Simulation summary

Valence-band holes in tetragonal SnAlCuSe₄ (#82) was studied in r2SCAN+SOC (remark: The undoped crystal's own electrons and holes change the coefficient by 10 μV/K or more up to 10¹⁸ per cm³ at 900 K, and the second set's often at heavier doping and lower temperature too. Those values hang on the gap, and on giving electrons and holes the same relaxation time. r2SCAN usually makes a gap too narrow. HSE06 gives these bands a gap of 1.52 eV), where its thermopower at 600 K for a doping level of 1e+18 cm⁻³ equals 701 uV/K, its thermopower at 600 K for a doping level of 1e+19 cm⁻³ equals 504 uV/K, its thermopower at 600 K for a doping level of 1e+20 cm⁻³ equals 314 uV/K and its thermopower at 600 K for a doping level of 1e+21 cm⁻³ equals 154 uV/K. Conduction electrons in monoclinic CaNb₂O₁₁P₂ (#15) was studied in HSE06+SOC, where its peak thermoelectric power factor per relaxation time at room temperature equals 14 ×10¹⁰ W/(m K² s), its peak thermoelectric power factor per relaxation time at 600 K equals 23 ×10¹⁰ W/(m K² s) and its peak thermoelectric power factor per relaxation time at 900 K equals 30 ×10¹⁰ W/(m K² s).